We ran HSE06 on r2SCAN geometries on an O atom (bonded to 3 In and 1 Zn; 3.02 Å from the defect) at interstitial H (charge +1; as a hydroxyl; nearest metals Zn at 2.4 Å, Zn at 2.5 Å, In at 2.6 Å, In at 2.7 Å and In at 2.9 Å) in amorphous In-Zn oxide (In:Zn = 2:1) (remark: such values missed their lab check; a learned potential made the glass) and found that its C_Q (e²qQ/h) of ¹⁷O is -2.85 MHz. When a hafnium interstitial defect (Hf_i) in Si (in its lowest form at each charge) is calculated with DD-r2SCAN (remark: the spin is unsure), the minimum principal component of the elastic dipole tensor, charge state +2, Fermi level at the valence band maximum (positive for expansion) is 9.5 eV, the median eigenvalue of P_ij for q = +2 and E_F = E_v (positive = lattice expansion) is 9.5 eV and the largest principal elastic dipole component, q = +2, Fermi level referenced to and set at the VBM (positive sign for lattice dilation) is 11.3 eV. We ran optB88-vdW//r2SCAN+rVV10 on the reaction [C4H9S]* + GaCl3 → Cl* + [C4H9S]GaCl2* at a full inhibitor layer of butanethiol (bound by BuSH → C4H9S* + ½ H2; 5.9 per nm²) on clean (110) facet of Mo (1.54 nm² cell) (remark: not checked against measurements; the top may be a constrained point on the way into the layer) and found that its ΔE_TS (vs. separated reactants) is 1.29 eV. When a loss peak (mostly the rock of CH3 bonded to N) in the infrared difference spectrum (after less before, reacting groups only, field normal to the surface, 20 cm-1 line width) of the step O-Hf(C5H5)(NMe2)2* → O-HfH(C5H5)(NMe2)* + MeN=CH2 (earlier: HfCp(NMe2)3 binds at O-H and loses NMe2 as HNMe2) on low-cristobalite SiO2(101) (single-silanol coverage: 4.9 nm⁻²) (1.6 nm² cell) is calculated with r2SCAN+rVV10 (remark: not checked against measurements; the product may have lower forms), the IR int. loss (normalized per cell, height-matched single line) is 22 km/mol. When Ir (space group Fm-3m) (in uniaxial strain normal to (100), lateral lattice held) is calculated with r²SCAN (remark: past the first instability in r2SCAN), the separation of the neighboring iridium atoms pulled apart most under tensile loading to 30% strain is 3.152 Å. We ran PBEsol on a (111) superlattice of perovskite SrTiO3 and LaScO3 (3 and 1 cation planes in turn, stress-free, space group P1, pseudocubic axes a ≤ b ≤ c) (remark: not checked against measurements) and found that its lattice constant a is 3.917 Å, its lattice parameter b is 3.930 Å, its cell parameter along the c axis is 3.932 Å, its V per formula unit is 60.53 Å³, its mean interoctahedral B–X–B bond angle is 162.5 degrees and its maximum lattice angle deviation from 90° is 0.2 degrees. When the displacement of 2 H2O from aqueous [Fe(H2O)6]³⁺ by one C6H5O3⁻ anion to form [Fe(C6H5O3)(H2O)4]²⁺ (ligand, in any protonation state: maltolate) is calculated with r2SCAN-D4/SMD//B3LYP-D4 with no outer waters (remark: the same calculation in ωB97M-V/SMD missed its lab check; the method's mean absolute error on like measurements is 8.8 log units), the log stability constant (log₁₀ K) at 25 °C is 31.7. When B at the Σ11 (113)[1-10] symmetric tilt grain boundary in fcc Cu (interstitial, 3.14 solute atoms per nm²) is calculated with LAK + Landauer transport (remark: the same calculation in r2SCAN missed its lab check on pure metals' clean boundaries; may not be converged), the RA_doped − RA_clean is 0.225 fΩ m², the specific resistance is 0.292 fΩ m², the R̄ is 24.9 % and the ballistic Landauer conductance per unit area is 0.8511 ×10¹⁵ S/m². When the band of the N-H stretch of hydrogen-bonded NH2 bonded to two Si (the lower in wavenumber of 2 such; one mode per cell) at the reacting site before the step N-MoCl4* + NH3 → N-MoCl3(NH2)* + HCl (earlier: MoCl5 binds at N-H and loses Cl as HCl; one surface proton had also moved) on (0001) surface of β-Si3N4 bearing 6.0 NH2 and 6.0 NH per square nanometer (1.5 nm² cell) is calculated with PBEsol (remark: such values missed their lab check in r2SCAN+rVV10), the vibrational frequency in the harmonic approximation is 2533 cm⁻¹. When a single Cl-for-O substitution in amorphous-phase InGaZnO4 (at an O site originally bonded to Ga at 1.86 Å, Zn at 1.97 Å, In at 2.21 Å, Fermi level at the conduction band minimum, against ½Cl2 and ½O2) is calculated with HSE06 (remark: a learned potential made the glass; not checked against measurements; one site in one model; in a larger cell the conduction band may take its electrons; includes a lasting rearrangement of the glass), the defect formation energy, q = -1 is 3.58 eV. We ran HSE06 on r2SCAN+rVV10 geometries on zinc and tantalum co-doped GaN, rocksalt phase, at 16.7% and 8.33% of the cation sites, respectively (stress-free, one quasi-random Ga36Zn8Ta4N48 cell) (remark: the same calculation in r2SCAN+rVV10 missed its lab check) and found that its energy relative to the wurtzite phase is 733.2 meV per formula unit. When a nitrogen vacancy (VN) in AlN (charge -2, spin 1/2, about Cs symmetry, nucleus: N with 4 Al at 1.87 to 2.02 Å, 2.02 Å from the atom with the most spin, mean of 2 alike) is calculated with r2SCAN on HSE06 geometries, the Voronoi atomic spin population ρ is 0.021 electrons.